Calculated properties

When interstitial O near the interface of SiO2 with the ±c faces of 4H-SiC (2.2 Å into the 4H-SiC from interface 2, the C face, (000-1), of 4H-SiC against SiO2, bonded to 3 Si at charge +2, bonded to 1 C + 2 Si at charge -2) is calculated with TASK (remark: one site in one model; shallow levels aren't counted; includes a wider rearrangement of the stack; involves a charge that breaks a bond of the interface's own; the defect moves or rebonds away from this site; its depth differs with its charge), the stable charge with the Fermi level at the VBM of 4H-SiC is 2 e and the stable charge with the Fermi level at the CBM of 4H-SiC is -2 e.